A neutral vacancy on the sulfur sublattice (site 2 of 4) in Zr₃S₄Te₂ (P3m1, #156) (36-atom simulation cell) was studied in DFT (r2SCAN), where its DOS within ~0.4 eV of E_F equals 0.305 states/eV per atom.
Within DFT (r2SCAN), a zirconium-for-hafnium substitution (site 2 of 2) in Hf₄GaGeC₂ (P6̄m2, #187) (1 out of 16) is found to have a DOS within ~0.4 eV of E_F of 0.305 states/eV per atom.